Computed values

gaseous Hf(NMe2)(OH)3 (name: (dimethylamido)trihydroxohafnium) was studied in G0W0@ωB97X-D3(BJ)//ωB97X-D3(BJ) (remark: not checked against measurements), where its IE of occupied level 1, numbered from the top with degenerate levels merged equals 8.2 eV, its IE of occupied level 2, numbered from the top with degenerate levels merged equals 11.0 eV, its IE of occupied level 3, numbered from the top with degenerate levels merged equals 11.4 eV, its IE of occupied level 4, numbered from the top with degenerate levels merged equals 11.6 eV, its IE of occupied level 5, numbered from the top with degenerate levels merged equals 12.1 eV and its IE of occupied level 6, numbered from the top with degenerate levels merged equals 12.9 eV. gaseous Y(OH)2 (name: dihydroxoyttrium) was studied in G0W0@ωB97X-D3(BJ)//ωB97X-D3(BJ) (remark: not checked against measurements), where its IE of occupied level 1, numbered from the top with degenerate levels merged equals 5.8 eV, its IE of occupied level 2, numbered from the top with degenerate levels merged equals 11.3 eV, its IE of occupied level 3, numbered from the top with degenerate levels merged equals 11.5 eV, its IE of occupied level 4, numbered from the top with degenerate levels merged equals 15.4 eV, its IE of occupied level 5, numbered from the top with degenerate levels merged equals 16.1 eV and its IE of occupied level 6, numbered from the top with degenerate levels merged equals 28.6 eV. gaseous Hf(NMe2)3(OSiH3) (name: tris(dimethylamido)(siloxo)hafnium) was studied in G0W0@ωB97X-D3(BJ)//ωB97X-D3(BJ) (remark: not checked against measurements), where its IE of occupied level 1, numbered from the top with degenerate levels merged equals 8.3 eV, its IE of occupied level 2, numbered from the top with degenerate levels merged equals 10.8 eV, its IE of occupied level 3, numbered from the top with degenerate levels merged equals 11.3 eV, its IE of occupied level 4, numbered from the top with degenerate levels merged equals 13.0 eV, its IE of occupied level 5, numbered from the top with degenerate levels merged equals 13.2 eV and its IE of occupied level 6, numbered from the top with degenerate levels merged equals 13.8 eV. gaseous SnCl4(OMe2) (name: tetrachloro(dimethyl ether)tin) was studied in G0W0@ωB97X-D3(BJ)//ωB97X-D3(BJ), where its IE of occupied level 1, numbered from the top with degenerate levels merged equals 11.3 eV. gaseous AuMe3(PMe3) (name: trimethyl(trimethylphosphine)gold) was studied in G0W0@ωB97X-D3(BJ)//ωB97X-D3(BJ) (remark: not checked against measurements), where its IE of occupied level 1, numbered from the top with degenerate levels merged equals 8.0 eV, its IE of occupied level 2, numbered from the top with degenerate levels merged equals 8.7 eV, its IE of occupied level 3, numbered from the top with degenerate levels merged equals 10.2 eV, its IE of occupied level 4, numbered from the top with degenerate levels merged equals 10.3 eV, its IE of occupied level 5, numbered from the top with degenerate levels merged equals 10.6 eV and its IE of occupied level 6, numbered from the top with degenerate levels merged equals 12.1 eV.